Computed values

wurtzite aluminum nitride, Mg(Al), charge 0, spin 1/2, about C3v symmetry, nucleus: Al with 4 N at 1.87 to 1.91 Å, 1.91 Å from the atom with the most spin, mean of 3 alike | DD-PBE0 on HSE06 geometries | ²⁷Al quadrupolar coupling constant 5.62 MHz | N↑ − N↓ in the atom's Voronoi cell -0.004 electrons
alpha-alumina [R-3c], Cu(i), charge +3, spin 1, about S6 symmetry, nucleus: Al with 6 O at 1.80 to 2.11 Å, 2.85 Å from the atom with the most spin, mean of 6 alike | r²SCAN on HSE06 geometries | ²⁷Al quadrupolar coupling constant -2.87 MHz | N↑ − N↓ in the atom's Voronoi cell -0.002 electrons